Simulation summary

## TaSiGe₂ [No. 160]
PBEsol results
formation energy: 0.6 eV/atom